Computed values

At the LDA level, monoclinic NiCoGeSi(001) (space group P2₁/m, no. 11) (17.6 Å film) shows a mean density of states in a window of roughly ±0.2 eV centred on EF of 0.537 states/eV per atom. At the GGA-PBEsol level, an atomically thin sheet of 1T-TaS₂ (4 layers) shows a mean density of states in a window of roughly ±0.2 eV centred on EF of 0.486 states/eV per atom. At the PET-MAD-S 1.6 (machine-learned potential) level, Mo substituting for Nb in TaNb2C3 (space group P-3m1) (1 in 8) shows a substitution energy E_sub of 1.54 eV. According to r2SCAN+D3(BJ)+SOC, a neutral Se vacancy in Sb2SSeI2 (space group P21/m) (24-atom cell, from the pure elements) (remark: doubtful: it includes the strain energy of another functional's geometry) has a ΔEf of 1.39 eV. At the PET-MAD-S 1.6 (machine-learned potential) level, tetragonal ordered Ta₀.₂Nb₀.₈N (space group I4/m, no. 87) shows a volume of 10.9 Å³ per atom. At the LDA level, C49-TiSi₂(100) (5.3 Å film) shows a mean density of states in a window of roughly ±0.2 eV centred on EF of 0.875 states/eV per atom. According to PBE+D3(BJ), the (010) surface of Ga2AlN3 (space group Imm2) (18.9 Å film) (remark: doubtful: it includes the strain energy of another functional's geometry) has a specific surface energy of 2.30 J m⁻². According to GGA-PBE, δ′-NbN(101̄0) (space group P6₃/mmc, no. 194) (10.3 Å film) has an E_vac − EF of 3.72 eV. Experimentally, NbN (phase not stated) has a work function of 3.92 eV. According to GGA-PBEsol, hexagonal MoHfN₂ (space group P6̄m2, no. 187) has a lowest Γ-point phonon frequency excluding acoustic modes (imaginary reported as negative) of 156.2 cm⁻¹. At the GGA-PBEsol level, tetragonal Ga₂S₂Te (space group I4₁md, no. 109) shows a cell parameter a of 7.084 Å and a cell length c of 10.16 Å. According to GGA-PBEsol, trigonal ZnCd₂MgS₄(112̄0) (space group P3m1, no. 156) (8.0 Å film) has an EA of 3.92 eV. At the GGA-PBE level, β-Sn(001) (space group I4₁/amd, no. 141) (4.0 Å film) shows a mean nearest-neighbour (NN) spacing of 2.986 Å, a vertical distance between the film's topmost and bottommost nuclei of 3.023 Å and a minimum interatomic distance of 2.962 Å. At the PBE+SOC level, the (001) surface of rock-salt PbTe (space group Fm-3m) (9.8 Å film) shows an EA of 4.36 eV. In the lab, PbTe (Fm-3m) shows an electron affinity of 4.7 eV. At the GGA-PBE level, rhombohedral GaAlInYO₆ (space group R3, no. 146) shows a theoretical largest gap near EF of 2.870 eV and a theoretical energy gap between occupied and unoccupied states of 2.870 eV. According to r²SCAN, the (11-20) surface of SnGe3 (space group R3m) (6.3 Å film, hydrogen-capped) has a γ (relative to bulk and molecular H₂) of 0.333 J m⁻². At the GGA-PBEsol level, the (010) surface of Ti2CrN3 (space group Immm) (8.3 Å film) shows a net magnetic moment μ of 0.37 μB per atom. At the MACE-MPA-0+D3(BJ) (machine-learned potential) level, monoclinic Mo₃SSe₃Te₂ (space group Cm, no. 8) (remark: without LO-TO splitting) shows a highest-frequency Γ mode without LO–TO splitting of 370 cm⁻¹. According to GGA-PBEsol, triclinic Ga₂AlPAs₂ (space group P1, no. 1) has an electron effective mass of 0.10 mₑ. According to GGA-PBEsol, orthorhombic Cu₃AgPt₂(010) (space group Amm2, no. 38) (3.7 Å film) has an E_vac − EF of 4.77 eV. At the LDA level, a (010) film of Ga2AlAsSb2 (about 9 Å thick ({100} on the underlying tetragonal axes)) shows an EA of 4.06 eV. At the SevenNet-l3i5 (machine-learned potential) level, Sb substituting for Sn in SnSi3Ge4 (space group P-43m) (1 in 4) shows a substitution energy E_sub of 0.48 eV. According to SevenNet-l3i5 (machine-learned potential), monoclinic ordered Ge₀.₃₇₅Sn₀.₂₅Si₀.₃₇₅ (space group Cm, no. 8) has a volume of 25.0 Å³ per atom. According to GGA-PBE, monoclinic ordered In₀.₅Ga₁.₅O₃ (space group Cm, no. 8) has a volume of 11.9 Å³ per atom. According to r2SCANh, Ti replacing Sc in monoclinic ScNa₃Cl₆ (space group P2₁/c, no. 14) (1 in 4) has a theoretical largest gap near EF of 2.175 eV, a theoretical energy gap between occupied and unoccupied states of 2.168 eV, a total spin magnetic moment of the cell of 1 μB and a largest atomic spin magnetic moment of 0.902 μB.